Compound, Symmetry, System, Functional, Remark, Result
Al3 N4 Y1, "Cm, monoclinic", "Zn_Y center, chemically ordered alloy", DFT-HSE06, this charge state isn't settled, "nearest-neighbour Zn–N distance, charge state +2 1.89 Å; off-center distance of the Zn dopant, charge state +2 0.55 Å"
Heusler YAu2In, "Fm-3m, cubic", cell and coordinates from the r²SCAN meta-GGA, r²SCAN + Boltzmann transport with a constant mean free path, this method missed its lab check; the mean Hall coefficient's sign depends on the scattering that is assumed, "295 K ordinary Hall coeff. (low field, − for electrons, + for holes) 1.47 ×10⁻¹⁰ m³/C"
gaseous TeF2, -, -, PBE0-D3(BJ), -, "Te-F bond distance, center to ligand 1.888 Å; intrinsic atomic orbital charge on the central Te 1.10 e; q_Bader(Te), central atom 1.33 e"
a-Al2O3 with OH coverage of 7.2 nm⁻², -, "C atom (bonded to 2 C and N) of intact adsorbed aniline, surface concentration Γ = 0.90 nm⁻²", r²SCAN+rVV10, "one small patch, and a learned potential made the glass; the surface is metastable, as it has a lower form", "d_C-C 1.39 Å; internuclear distance of the carbon-nitrogen bond 1.44 Å; height along the surface normal, measured from the adsorbate-free slab's topmost heavy atom 0.6 Å"
MnP-type ruthenium monophosphide, -, -, rev-vdW-DF2, has imaginary modes, "phonon cutoff frequency ν_max, excluding LO–TO splitting 436 1/cm; zero-point vibrational energy 0.044 eV atom⁻¹; phonon entropy at 298 K per mole of formula units 56.0 J/(mol K)"
diamond-cubic germanium, -, "Br_Ge center, q = +1, n_def = 1 × 10²⁰ cm⁻³, no scattering by free carriers", PBEsol (partly with r²SCAN force constants) + T-matrix and Boltzmann transport, "the same calculation in r2SCAN missed its lab check on dopants that give free carriers; rough, as its electronic state depends on the k-points; the host's gap nearly or wholly closes in this functional", mean phonon-defect scattering rate τ⁻¹ at 0.5 THz from the force-constant perturbation V_K alone 0.21 ns⁻¹; mean phonon-defect scattering rate τ⁻¹ at 1 THz from the force-constant perturbation V_K alone 6.0 ns⁻¹; mean phonon-defect scattering rate τ⁻¹ at 1.5 THz from the force-constant perturbation V_K alone 130 ns⁻¹; mean phonon-defect scattering rate τ⁻¹ at 2 THz from the force-constant perturbation V_K alone 81 ns⁻¹; mean phonon-defect scattering rate τ⁻¹ at 3 THz from the force-constant perturbation V_K alone 78 ns⁻¹; mean phonon-defect scattering rate τ⁻¹ at 4 THz from the force-constant perturbation V_K alone 91 ns⁻¹
Si at the Rh Σ3 (111)[1-10] symmetric tilt GB (fcc), -, 1 solute atom per 0.75 nm², DFT-PBEsol, the same calculation in r2SCAN missed its lab check, "segregation energy at the most stable site, relative to a substitutional site in bulk Rh (negative = favorable segregation) -0.07 eV"
silicon, "Fd-3m, cubic", "Zr substituting for Si at the (111) coherent twin boundary, charge q = 0, vs. the same site in the bulk crystal", HSE06 on r²SCAN geometries (VASP), not checked against measurements; a lower structure may be missing, "site energy ΔE in a hexagonal (ABA) stacking environment, 1.2 Å from the central plane of the planar defect 0.028 eV; segregation energy in a cubic-stacked layer 2.0 Å from the fault centre -0.523 eV"
clean monoclinic HfO2(-111) slab, -, "C atom (bonded to O and 2 C, and to O of the surface) of intact adsorbed acetylacetone (enol), surface concentration Γ = 0.76 nm⁻²", PBEsol ΔSCF on r²SCAN+rVV10 geometries, "not checked against measurements; at best metastable, as a reacted form is lower", "ΔBE(C 1s) vs. C bound to O and 2 C in Hacac(g), with bonds of 1.25, 1.43 and 1.50 Å to heavy atoms 0.60 eV"
gas-phase dissociative ionization e⁻ + SiMe3(OMe) → SiMe3 + OCH3⁺ (rearranged) + 2 e⁻, -, -, ωB97M-V//ωB97X-D3(BJ), not checked against measurements, thermodynamic threshold (T = 0 K) 12.25 eV
AuAl2, Fm-3m, F trapped at a vacancy of Al, r²SCAN+rVV10 on rescaled r²SCAN geometries, "not checked against measurements; it has a very soft mode at the vacancy, so its vibrations are rough", log₁₀(N_vac/N_host) for a trapped F fraction of 0.5 at T = 100 °C -12.0; log₁₀(N_vac/N_host) for a trapped F fraction of 0.5 at T = 400 °C -6.7; log₁₀(N_vac/N_host) for a trapped F fraction of 0.5 at T = 800 °C -4.3
clean InN(10-10), -, "reaction Ge (adatom) + In (top layer) → Ge (top layer) + In (adatom) (an adatom's exchange into the top layer), 1.61 nm² cell", r²SCAN+rVV10, -, lower bound on the imaginary frequency of the transition state 55 1/cm
the second intermediate in the aqueous cleavage of the Si-O bond of Si(OH)3-OSn(OH)3 (a cluster model of a silicate of Sn) by water (helped by H3PO4), -, "3 further explicit waters, etchant at 1 mol/L, associative path; at this point: adduct", B3LYP-D4/C-PCM, -, Si–O(leaving group) distance 1.680 Å
4H-silicon carbide, -, "(Va_C + Va_C) complex, 4H polytype, charge -1, spin 1/2, on the quasi-cubic site of C and the quasi-cubic site of C, about C1 symmetry, nucleus: Si with 2 C at 2.14 to 2.16 Å and 3 Si at 2.33 to 2.45 Å, 3.91 Å from the atom with the most spin", DD-PBE0 on HSE06 geometries, the isotropic part lacks core polarization, isotropic hyperfine constant a(²⁹Si) -77.7 MHz; ²⁹Si anisotropic hyperfine parameter b (with A∥ = a + 2b) -1.08 MHz
"thermal ALD of PtSi on Si-terminated PtSi(011) (axes b < a < c) from Pt(CH3)2(cod), then SiH3Cl", -, "doses: 10 Pa for 2 s then 100 Pa for 10 s, with 5 s purges, cod: 1,5-cyclooctadiene", a mean-field microkinetic model on optB88-vdW//rev-vdW-DF2 (worse than guessing on published processes), "this model missed its lab check; growth from the precursor alone may be false; the model has no sink for the precursor's carbon, so any that stays limits growth; some by-products' volatility is assumed; saturation is unsure, as dense layers rebuild the surface; no growth of PtSi, with solid C favoured; that may be false, as this functional puts deposition too far uphill; not yet steady", net Pt gain per ALD cycle at a substrate temperature of 200 °C 0.00 atoms/nm²; net Si gain per ALD cycle at a substrate temperature of 200 °C 0.00 atoms/nm²
amorphous oxide with a metal composition of In:Ga:Zn = 3:1:2, -, "In atom (bonded to 6 O; 3.16 Å from the defect) at interstitial H (charge -1; as H on metal; nearest metals Zn at 1.6 Å, In at 2.1 Å, Zn at 2.6 Å, Zn at 2.7 Å and Zn at 3.1 Å)", DFT-r2SCAN, "such values missed their lab check, which had only other elements; a learned potential made the glass; usually not the lowest form at this charge", ¹¹⁵In quadrupolar coupling constant C_Q -356 MHz; EFG asymmetry parameter η 0.21